First-principles data

At the rev-vdW-DF2 level, the reaction Ru(C6H6)(tmm)* → Ru(tmm)* + C6H6* on Ru(0001) precovered with 7.5 NH per nm² (1.59 nm² cell, tmm: trimethylenemethane) (remark: this method missed its lab check on clean surfaces' barriers; the layer has a lower arrangement that the search missed; the path may rise further; any barrier to entering the layer is left out; only an estimate, as no saddle converged) shows a transition-state energy referenced to the vapour-phase reactant of 0.16 eV.

According to rev-vdW-DF2, the reaction Ir(cod)(Cp)* → Ir(cyclo[CCHCHCHCH])(cod)* + H* on Ir(111) precovered with 1.2 (Cp) per nm² (1.61 nm² cell, cod: 1,5-cyclooctadiene) (remark: this method missed its lab check on clean surfaces' barriers; any barrier to entering the layer is left out) has a transition-state energy referenced to the vapour-phase reactant of -0.81 eV.

At the RPBE//rev-vdW-DF2 level, the reaction Rh(EtCp)(chd)* → Rh(chd)* + (EtCp)* on Rh(111) precovered with 1.3 (EtCp) per nm² (1.57 nm² cell, chd: 1,3-cyclohexadiene) (remark: the path may rise further; any barrier to entering the layer is left out; only an estimate, as no saddle converged) shows a transition-state energy referenced to the vapour-phase reactant of 1.79 eV.

According to rev-vdW-DF2, the surface reaction SiHCl₃(ad) → SiHCl₂(ad) + Cl(ad) on the Si termination of C54-TiSi₂(111) in the presence of 17.6 preadsorbed Ti atoms per nm² (lateral cell area: 1.36 nm²) (remark: this method missed its lab check on clean surfaces' barriers; the program warned about an electronic state; the path may rise further; only an estimate, as no saddle converged; a reactant or product has no intact minimum; further bonds break past the saddle) has a transition-state energy referenced to the vapour-phase reactant of -0.47 eV.

At the optB88-vdW//rev-vdW-DF2 level, the reaction MoF5* → MoF4* + F* on Si-terminated tetragonal MoSi2(112) precovered with 14.5 F per nm² (1.24 nm² cell) (remark: the same calculation in rev-vdW-DF2 missed its lab check on clean surfaces' barriers; the layer has a lower arrangement that the search missed; the surface itself rearranges; counts from the reactant's rearranged layer; the top may be too high, as its layer is in a higher form than the reactant's; may include a further rebuilding of the surface) shows a transition-state energy referenced to the vapour-phase reactant of 0.62 eV.

According to r²SCAN+rVV10//rev-vdW-DF2, AlH(CH₃)₂(ads) → Al(CH₃)₂(ads) + H(ads) on acac-precovered (2.4 nm⁻²) Al/Ni-terminated NiAl(110) (1.64 nm² cell, acac: acetylacetonate) (remark: the same calculation in rev-vdW-DF2 missed its lab check on clean surfaces' barriers) has a transition-state energy referenced to the vapour-phase reactant of -1.87 eV.

According to r²SCAN+rVV10//rev-vdW-DF2, the reaction CH3CH2I* → CH3CHI* + H* on Mo(110) precovered with 1.8 CH2CHCHCH2 per nm² (1.12 nm² cell) (remark: the same calculation in rev-vdW-DF2 missed its lab check on clean surfaces' barriers; the layer has a lower arrangement that the search missed; any barrier to entering the layer is left out; only an estimate, as no saddle converged; a reactant or product has no intact minimum; further bonds break past the saddle) has a transition-state energy referenced to the vapour-phase reactant of -1.18 eV.

According to optB88-vdW//rev-vdW-DF2, the reaction SiH3Cl* → SiH2Cl* + H* on Ni/Si-terminated NiSi(111) precovered with 6.9 Cl per nm² (1.16 nm² cell) (remark: the same calculation in rev-vdW-DF2 missed its lab check on clean surfaces' barriers; any barrier to entering the layer is left out) has a transition-state energy referenced to the vapour-phase reactant of 0.32 eV.